First-principles data

When Cd7Pb in P4/mmm is calculated with GGA-PBEsol, the bulk modulus is 55 GPa.

We ran PET-MAD-S 1.6+D3(BJ) (machine-learned potential) on orthorhombic ordered Zn0.8Hg0.2Te in Imm2 and found that its bulk modulus is 48 GPa.

When hexagonal TaSiC2 in P63mc is calculated with MACE-MPA-0 (machine-learned potential), the bulk modulus is 165 GPa.

When fluorite-type PtAl2 in Fm-3m is calculated with WC, the bulk modulus is 132 GPa.

We ran PET-OMat-S (machine-learned potential) on tetragonal Li2CrTe2 in P-4m2 and found that its bulk modulus is 22 GPa.

When Sr2SnTiO6 in P4/mmm is calculated with MACE-MPA-0 (machine-learned potential), the bulk modulus is 155 GPa.

When In3Ga5N4As4 in P3m1 is calculated with PET-MAD-S 1.6 (machine-learned potential), the bulk modulus is 88 GPa.

When SnSi3O8 in Immm is calculated with MACE-MPA-0 (machine-learned potential), the bulk modulus is 248 GPa.

We ran PET-MAD-S 1.6+D3(BJ) (machine-learned potential) on Rb5PBr2 in P4/mmm and found that its bulk modulus is 8 GPa.

We ran GGA-PBEsol on tetragonal SrPbTi2O6 in P4/mmm and found that its bulk modulus is 188 GPa.

When monoclinic LiAgFeTe2 in C2/m is calculated with PET-OMat-S (machine-learned potential) (remark: not the ground state), the bulk modulus is 36 GPa.

We ran GGA-PBEsol on tetragonal ordered Sn0.5Ge0.5S in P4/mmm and found that its bulk modulus is 65 GPa.

We ran GFN1-xTB (tight binding) on trigonal Ga6PAs5 in P3m1 and found that its bulk modulus is 58 GPa.

When tetragonal ordered Ti0.5Zr0.5C in P4/mmm (using the TiTaC2 cell parameters) is calculated with r2SCAN meta-GGA, the bulk modulus is 339 GPa.

When orthorhombic SiC in I212121 is calculated with GFN1-xTB (tight binding), the bulk modulus is 198 GPa. In the lab, SiC (phase not stated) shows a bulk modulus of 230.2 GPa (Birch-Murnaghan fit to 68.4 GPa with K0' = 4, diamond anvil cell compression).

We ran PET-OMat-S (machine-learned potential) on trigonal Sn2GeS3 in P-3m1 and found that its bulk modulus is 56 GPa.

We ran GGA-PBE on TiCo2Hg in Fm-3m and found that its bulk modulus is 170 GPa.

We ran rigid-ion Morse (force field) on monoclinic ZrSi2O6 in C2/c and found that its bulk modulus is 128 GPa.

We ran GGA-PBEsol on CdHgZn2Se4 in P3m1 and found that its bulk modulus is 56 GPa.

When rhombohedral GaYN2 in R3m is calculated with PET-OMat-S (machine-learned potential), the bulk modulus is 114 GPa.

When rock-salt ScAs in Fm-3m is calculated with r2SCAN meta-GGA, the bulk modulus is 92 GPa.

When L10 PtZn in P4/mmm is calculated with GGA-PBEsol, the bulk modulus is 204 GPa.

We ran PET-OMAD-S+D3(BJ) (machine-learned potential) on monoclinic PbSi5N8 in Pm and found that its bulk modulus is 161 GPa.

When orthorhombic LiMnNbO4 in Imma is calculated with MACE-MPA-0 (machine-learned potential) (remark: not the ground state), the bulk modulus is 84 GPa.